DFT results

Within r²SCAN, the Be-C pair (Be_B–C_N) in BN (F-43m) (in its lowest form at each charge) (remark: the pair may not be bound; not checked against measurements) is found to have a V_rel (q = -2, E_F = VBM) of 5.5 Å3, a V_rel (q = -2, E_F = CBM) of 4.4 Å3, a biaxial strain coefficient of the formation energy ((001) plane, tensile strain positive) in charge state -2, Fermi energy at the valence-band maximum of -210 meV/% and a slope of defect formation energy vs. tensile strain, uniaxial stress along [110], charge -2, Fermi level at the valence band edge of -105 meV/%. Within r²SCAN, the Ge-Zn pair (Ge_Al–Zn_Al) in corundum (Al2O3) (in its lowest form at each charge) (remark: not checked against measurements) is found to have a V_rel (q = +1, E_F = VBM) of 6.0 Å3 and a V_rel (q = +1, E_F = CBM) of 13.9 Å3. Within HSE06, the Hf-N pair (Hf_Si–N_O) in α-quartz SiO2 (P3221) (in its lowest form at each charge) (remark: depends on the cell's size; energies and stresses disagree on it; not checked against measurements) is found to have a V_rel (q = +2, E_F = VBM) of -6.8 Å3 and a V_rel (q = +2, E_F = CBM) of 26.8 Å3. C on N's site next to C on N's site in β-Si3N4 (P63/m) (in its lowest form at each charge) was studied in r²SCAN (remark: the pair may not be bound; not checked against measurements), where its V_rel (q = -2, E_F = VBM) equals 7.8 Å3, its V_rel (q = -2, E_F = CBM) equals 3.1 Å3, its biaxial strain coefficient of the formation energy ((001) plane, tensile strain positive) in charge state -2, Fermi energy at the valence-band maximum equals -132 meV/%, its rate of change of the formation energy with uniaxial-stress tensile strain along [100], q = -2, Fermi energy at the valence band edge, lowest value over orientations equals -104 meV/% and its upper limit over orientations of the formation energy vs. tensile strain slope, uniaxial stress along [100], charge -2, Fermi energy at the valence band edge equals 80 meV/%.